Crystal; measured; Theory; Calculated band gap [eV]
ilmenite-type LiNbO₃; LiNbO3 (R3c): optical gap = 3.9 eV (single crystal); LAK; 4.2